{"formula": "RhRu3Ni2Pt2", "sg": "#107", "xc": "SevenNet-0 (machine-learned potential)", "remark": "without LO-TO splitting", "top zone-centre optical mode [cm^-1]": 216}
{"formula": "C5H6N2S5", "sg": "#2", "xc": "r2SCAN+D3(BJ)-ATM", "remark": "without LO-TO splitting", "top zone-centre optical mode [cm^-1]": 3359}